The reaction [C4H10O3Si]H* + Hf(NMe2)4 → [C4H10O3Si]Hf(NMe2)3* + HNMe2 (Hf(NMe2)4 = tetrakis(dimethylamido)hafnium) at a full inhibitor layer of butyltrihydroxysilane (bound by Si(nBu)(OH)3 + NH2* → SiC4H11O3* + NH3; 3.4 per nm²), less one molecule per cell, on amorphous Si3N4 surface with 4.3 NH2 nm⁻² and 4.3 NH nm⁻² (1.16 nm² cell) was studied in r2SCAN+rVV10 (remark: an unconfirmed saddle; one patch of a glass that a learned potential made; the reference layer relaxed to a lower form; the slab has a lower form), where its reacting H-N distance at the transition state equals 1.51 Å, its reacting Hf-O distance at the transition state equals 2.62 Å, its reacting O-H distance at the transition state equals 1.06 Å and its reacting Hf-N distance at the transition state equals 2.12 Å.